Pt5SSe9 (P3m1) was studied in r²SCAN-L (remark: doubtful), where its density of states within about 0.4 eV of the Fermi level equals 0.228 states/eV per atom.
A neutral Ru vacancy (VRu) (site 1 of 4) in Al5Ru8Ti3 (I4mm) (32 atoms per supercell) was studied in r²SCAN+rVV10, where its density of states within about 0.4 eV of the Fermi level equals 0.595 states/eV per atom.
Substitutional Cd on the Sn site (CdSn) in Sn3Zr5 (P63/mcm) (substitution level 1/12) was studied in HSE, where its density of states within about 0.4 eV of the Fermi level equals 0.442 states/eV per atom.
Within r²SCAN+SOC, Ag4Cu2Al7In (Cm) (far pair) is found to have a density of states within about 0.4 eV of the Fermi level of 0.319 states/eV per atom.
Within LAK, Pt3Ta5 (Cmmm) is found to have a density of states within about 0.4 eV of the Fermi level of 0.664 states/eV per atom.
Zn substituting for Al (site 1 of 3) in Ca2MgAg3Al4 (C222) (1 in 12) was studied in SG4, where its density of states within about 0.4 eV of the Fermi level equals 0.492 states/eV per atom.
Within GGA-PBEsol, substitutional Mn on the Ge site (MnGe) in D03 Fe3Ge (substitution level 1/8) is found to have a density of states within about 0.4 eV of the Fermi level of 0.942 states/eV per atom, a spin polarisation near the Fermi level of 6.41 %, a net spin moment of the cell of 44.29 μB and a largest spin moment on one atom of 2.555 μB.
A neutral Mo vacancy in MoRu2Si (P4/mmm) (32-atom cell) was studied in HSE, where its density of states within about 0.4 eV of the Fermi level equals 0.383 states/eV per atom.
Substitutional Au on the Ag site (AuAg) (site 1 of 3) in Cu4Ag5 (R3) (Au doping level: 20%) was studied in rMS-RPBEl, where its density of states within about 0.4 eV of the Fermi level equals 0.286 states/eV per atom.
Substitutional Sb on the vanadium site (Sb_V) in MoVN2 (P-6m2) (substitution level 1/9) was studied in GGA-PBEsol, where its density of states within about 0.4 eV of the Fermi level equals 0.475 states/eV per atom.
Al5InSr4Ba (P-6m2) was studied in r²SCAN-L, where its density of states within about 0.4 eV of the Fermi level equals 0.588 states/eV per atom.
A neutral Ge vacancy (next to 2 Ge, 2 Mo and 4 Pt) in MoPt2Ge3 (Pmc21) (24-atom cell) was studied in GGA-PBEsol, where its density of states within about 0.4 eV of the Fermi level equals 0.379 states/eV per atom.